First-principles data

compound & case & functional & remark & result \\
\hline
the reaction cyclo[C(CC)CCHCHCH]* → cyclo[C(CC)CCCHCH]* + H* on Al/Ru-terminated RuAl(110) & - & harmonic transition-state theory on optB88-vdW//rev-vdW-DF2 & the same calculation in rev-vdW-DF2 missed its lab check on barriers & log10(k_f/s⁻¹) at 200 °C 4.1; log10(k_f/s⁻¹) at 300 °C 5.8; log10(k_f/s⁻¹) at 400 °C 6.9; common logarithm of the rate constant of the back reaction in s⁻¹ per site, at 300 °C and unit coverages 6.0 \\
elementary step MoOCl4* → MoOCl3* + Cl* on Cl-covered Mo(110) with 8.0 preadsorbed Cl atoms per nm² & A = 1.12 nm² & harmonic transition-state theory on RPBE//rev-vdW-DF2 & the layer rearranges into a higher form than its reference, and a lower one may exist; an adsorbed state may be short-lived; only an estimate, as no saddle converged; the reactant is unbound in this method, so this means little & log10(k_f/s⁻¹) at 200 °C 3.9; log10(k_f/s⁻¹) at 300 °C 5.4; log10(k_f/s⁻¹) at 400 °C 6.4 \\
reaction Ru(C2H5)Cp(CO)2* → RuCp(CO)2* + C2H5* on Ru(0001) precovered with 7.5 NH per nm² & A = 1.59 nm² & harmonic transition-state theory on r2SCAN+rVV10//rev-vdW-DF2 & the same calculation in rev-vdW-DF2 missed its lab check on clean surfaces' barriers; the layer has a lower arrangement that the search missed; may be too fast, as any rise to the separated fragments isn't counted & log10(k_f/s⁻¹) at 200 °C 2.4; log10(k_f/s⁻¹) at 300 °C 4.3; log10(k_f/s⁻¹) at 400 °C 5.6 \\
Si3H8* dissociation to SiH3SiH2SiH2* and H* on the Ni/Si-terminated NiSi(111) surface at a preadsorbed PF3 coverage of 2.6 nm⁻² & A = 1.16 nm² & harmonic transition-state theory on rev-vdW-DF2 & this method missed its lab check on clean surfaces' barriers; an adsorbed state may be short-lived & log10(k_f/s⁻¹) at 200 °C 10.9; log10(k_f/s⁻¹) at 300 °C 11.2; log10(k_f/s⁻¹) at 400 °C 11.4 \\
Ir(100): cyclo[C(CH)CCCHCH(O)]* → cyclo[C(CH)CCCCH(O)]* + H* & - & harmonic transition-state theory on optB88-vdW//rev-vdW-DF2 & the same calculation in rev-vdW-DF2 missed its lab check on barriers & log10(k_f/s⁻¹) at 200 °C 3.3; log10(k_f/s⁻¹) at 300 °C 5.0; log10(k_f/s⁻¹) at 400 °C 6.2; common logarithm of the rate constant of the back reaction in s⁻¹ per site, at 300 °C and unit coverages 8.1 \\
MoF5* + SiI3* → MoF4* + SiFI3* on the Si-terminated hexagonal MoSi2(10-11) surface & - & harmonic transition-state theory on r2SCAN+rVV10//rev-vdW-DF2 & the same calculation in rev-vdW-DF2 missed its lab check on barriers; the surface itself rearranges; an adsorbate has partly split; the path's real top is probably higher; only an estimate, as no saddle converged & log10 of the site-normalized forward rate constant in s⁻¹ at unit coverages, 200 °C -11.2; log10 of the site-normalized forward rate constant in s⁻¹ at unit coverages, 300 °C -6.8; log10 of the site-normalized forward rate constant in s⁻¹ at unit coverages, 400 °C -3.7 \\
the reaction SiH3Cl* → SiH3* + Cl* on Si-terminated NiSi2(111) precovered with 7.8 CO per nm² & 1.15 nm² cell & harmonic transition-state theory on r2SCAN+rVV10//rev-vdW-DF2 & the same calculation in rev-vdW-DF2 missed its lab check on clean surfaces' barriers; the surface itself rearranges; the layer rearranges into a lower form than its reference; an adsorbed state may be short-lived; the layer has a lower arrangement that the search missed; counts from the reactant's rearranged layer; the top may be too high, as its layer is in a higher form than the reactant's; the layer is metastable & log10(k_f/s⁻¹) at 200 °C -2.2; log10(k_f/s⁻¹) at 300 °C 0.2; log10(k_f/s⁻¹) at 400 °C 1.9 \\
the reaction Al(CH3CH(CH2)CH3)3Cl* + Ni(tmeda)Cl* → Ni(CH3CH(CH2)CH3)(tmeda)Cl* + Al(CH3CH(CH2)CH3)2Cl* on Al-terminated Ni2Al3(10-11) & tmeda: tetramethylethylenediamine & harmonic transition-state theory on r2SCAN+rVV10//rev-vdW-DF2 & the same calculation in rev-vdW-DF2 missed its lab check on barriers; only an estimate, as no saddle converged; further bonds break past the saddle & log10 of the site-normalized forward rate constant in s⁻¹ at unit coverages, 200 °C -15.2; log10 of the site-normalized forward rate constant in s⁻¹ at unit coverages, 300 °C -10.4; log10 of the site-normalized forward rate constant in s⁻¹ at unit coverages, 400 °C -7.0 \\
reaction tmm* → CH2CCH2* + CH2* on Al-terminated NiAl(100) & tmm: trimethylenemethane & harmonic transition-state theory on optB88-vdW//rev-vdW-DF2 & the same calculation in rev-vdW-DF2 missed its lab check on barriers & log10(k_f/s⁻¹) at 200 °C -6.9; log10(k_f/s⁻¹) at 300 °C -3.3; log10(k_f/s⁻¹) at 400 °C -0.8; common logarithm of the rate constant of the back reaction in s⁻¹ per site, at 300 °C and unit coverages -3.2 \\
the reaction SiH2CH3* → CH3* + SiH2* on Si/Ti-terminated Ti5Si3(0001) & - & harmonic transition-state theory on r2SCAN+rVV10//rev-vdW-DF2 & the same calculation in rev-vdW-DF2 missed its lab check on barriers; run without spin, with rev-vdW-DF2's change with spin added; the program warned about an electronic state & log10(k_f/s⁻¹) at 200 °C -2.5; log10(k_f/s⁻¹) at 300 °C 0.4; log10(k_f/s⁻¹) at 400 °C 2.4; common logarithm of the rate constant of the back reaction in s⁻¹ per site, at 300 °C and unit coverages -0.9 \\
reaction TiCpCl3* → TiCl3* + (Cp)* on Si-terminated C54-TiSi2(111) precovered with 13.9 H per nm² & A = 1.36 nm² & harmonic transition-state theory on optB88-vdW//rev-vdW-DF2 & the same calculation in rev-vdW-DF2 missed its lab check on clean surfaces' barriers; the surface itself rearranges; may include a further rebuilding of the surface; the path may rise further; a lower path may have been missed; only an estimate, as no saddle converged; may be too fast, as any rise to the separated fragments isn't counted & log10(k_f/s⁻¹) at 200 °C -9.2; log10(k_f/s⁻¹) at 300 °C -5.6; log10(k_f/s⁻¹) at 400 °C -3.0; log10 of the reactive uptake coefficient at 300 °C, excluding site blocking by the layer -16.8 \\
reaction Ni(CH3N(CH3)CH2C(CH3)O)(dmap)* → Ni(dmap)* + CH3N(CH3)CH2C(CH3)O* on Ni(111) & dmap: 1-dimethylamino-2-propoxide & harmonic transition-state theory on optB88-vdW//rev-vdW-DF2 & the same calculation in rev-vdW-DF2 missed its lab check on barriers; no saddle was found on the path & log10(k_f/s⁻¹) at 200 °C 7.9; log10(k_f/s⁻¹) at 300 °C 9.0; log10(k_f/s⁻¹) at 400 °C 9.9 \\